Ni3Pt5CoFe (Cm, #8) by r2SCAN (remark: doubtful: it includes the strain energy of another functional's geometry) -> enthalpy of mixing ΔH_mix from the C2/m end members Co2Pt5Ni3 and Fe2Pt5Ni3 -0.046 meV per atom
AgGdMg (10-10) surface (P-62m, #189), 6.6 Å film by HSE06 (remark: not the ground state; doubtful: it includes the strain energy of another functional's geometry) -> specific surface energy 1.3 J/m2
zincblende ZnS, substitutional titanium on the zinc site (Ti_{Zn}), 1 in 16 by r2SCAN -> a-axis lattice constant 5.409 Å, average bond length at the dopant site (4 nearest neighbors) 2.436 Å, lattice volume change on a per-atom basis 1.332 %
Mn3Nb2Si (P6_3/mmc, #194) by PET-OMat-S (machine-learned potential) -> GH 86.59 GPa, E_VRH 223.2 GPa, elastic stiffness coefficient c11 285.7 GPa, elastic stiffness coefficient c12 129.7 GPa, elastic stiffness coefficient c13 106.2 GPa, elastic stiffness coefficient c33 327.7 GPa
W2SeTe3 (P-6m2, #187), substitutional bismuth on the tungsten site (Bi_{W}) (site 1 of 3), 1 in 12 by r2SCAN (remark: doubtful: the moment doesn't fit the electron count, so bands are partly filled on this k-mesh) -> total spin moment per cell 0.730 μ_B, max. atomic spin moment ms 0.248 μ_B
Mg3Sr2BaO6 (C2, #5) by r2SCAN -> heat of formation -2.8 eV atom⁻¹
Co3Si (P6_3/mmc, #194) by N12-SX -> density of states within about 0.4 eV of the Fermi energy 0.465 states/eV per atom
MnCs2Br6 (111) surface (Fm-3m, #225), 12.2 Å film by HSE06 -> E_vac − E_VBM 6.8 eV
Al3GaAs2SbP (Pm, #6) by r2SCAN -> density ρ 3.972 g cm⁻³, average distance from each atom to its closest neighbor 2.444 Å, a-axis lattice constant 5.734 Å, cell parameter along the b axis 4.062 Å, c-axis lattice parameter 8.134 Å, lattice parameter β (conventional cell) 90.11 degrees
Hf3Sn2Se5Te5 (P1) by HISS -> density of states within about 0.4 eV of the Fermi energy 0.072 states/eV per atom
Mo5Nb4Ta (110) surface (P4/mmm, #123), 6.8 Å film by PBEsol -> density of states within about 0.2 eV of the Fermi energy 1.184 states/eV per atom
delafossite AlCuO2 (11-20) surface (R-3m, #166), 8.5 Å film by r²SCAN-L -> computed energy band gap 1.8 eV
WNbS4 (R3m, #160), neutral sulfur vacancy (V_{S}) (site 7 of 8), 36-atom cell by rVV10 -> density of states within about 0.4 eV of the Fermi energy 0.413 states/eV per atom
Ga6Te4SeS, neutral Te vacancy (site 4 of 4) in a sheet, 60-atom cell, from the pure elements by LDA (remark: doubtful: it includes the strain energy of another functional's geometry) -> defect formation energy 2.2 eV
Mo2Se3Te, freestanding sheet by HSE06 -> a-axis lattice constant 3.338 Å, cell parameter along the b axis 5.771 Å, thickness t measured between outermost atomic centres 3.508 Å
ZrTi2N4 (Cmcm), C substituting for N (next to 2 Ti and 2 Zr), 1 in 24 by HSE06 (remark: doubtful: it includes the strain energy of another functional's geometry) -> substitution energy E_sub 4.4 eV